Computed values

crystal  space group  case  functional  result  experiment
HfZr2S2Se2Te2  C2  Sb substituting for Zr (site 1 of 2), 1 in 6  r2SCAN+D3(BJ)  unit-cell edge length a 6.617 Å; lattice parameter b 11.58 Å; cell parameter along the c axis 6.334 Å; average distance from the dopant site to its 6 nearest neighbors 2.815 Å; relative variation of the volume per atom -0.634 %  -
WC-type NbN  P-6m2  -  DFT (PBEsol)  unit-cell edge length a 2.934 Å; cell parameter along the c axis 2.855 Å; calculated density 8.341 g/cm3; average nearest-neighbour interatomic distance 2.215 Å; minimum interatomic distance 2.215 Å  a = 2.95, c = 2.772 Å (WC type, N-deficient, NbN0.80-NbN0.90); NbN (hexagonal): density = 8.43 g/cm³
NbNO  I41md  -  DFT (PBE)  unit-cell edge length a 3.928 Å; cell parameter along the c axis 10.34 Å; calculated density 5.116 g/cm3; average nearest-neighbour interatomic distance 1.935 Å; minimum interatomic distance 1.918 Å  -
Cs₂NaAlCl₆  Fm3̄m  sodium-site silver, sublattice concentration 1/4  DFT (PBEsol)  unit-cell edge length a 10.17 Å; average distance from the dopant site to its 6 nearest neighbors 2.720 Å; relative variation of the volume per atom -0.878 %  -
InGa2As3  Imm2  -  DFT (r2SCAN)  unit-cell edge length a 4.102 Å; lattice parameter b 12.32 Å; cell parameter along the c axis 5.826 Å; calculated density 5.402 g/cm3; average nearest-neighbour interatomic distance 2.481 Å; minimum interatomic distance 2.453 Å  -
TaCrMoC₃  P3m1  at a (0001) biaxial strain of +1%  DFT (PBE)  unit-cell edge length a 3.124 Å; cell parameter along the c axis 7.282 Å  -
HfTiO4  C2/m  -  DFT (PBEsol)  unit-cell edge length a 10.75 Å; lattice parameter b 3.878 Å; cell parameter along the c axis 7.740 Å; calculated density 6.408 g/cm3; average nearest-neighbour interatomic distance 1.960 Å; cell angle beta (conventional cell) 111.2 deg  HfTiO4 (Pbcn): density = 7.21 g/cm³
CoCu₃  C2/c  -  DFT (PBEsol)  unit-cell edge length a 5.026 Å; lattice parameter b 10.04 Å; cell parameter along the c axis 4.291 Å; calculated density 9.346 g/cm3; average nearest-neighbour interatomic distance 2.455 Å; cell angle beta (conventional cell) 125.0 deg  -